{"compound": "Ti(OMe)4 adsorbed on bare CoSi2(111), ending in a Si-Co-Si trilayer", "system": "adsorbed as the whole molecule, 0.91 per square nanometre", "method": "rev-vdW-DF2", "shortest bond from adsorbate Ti to surface Co [Å]": 2.51}
{"compound": "TiBr₄(ads) on clean Co(0001)", "system": "adsorbed as the whole molecule, 1.19 per square nanometre", "method": "rev-vdW-DF2", "shortest bond from adsorbate Ti to surface Co [Å]": 2.07}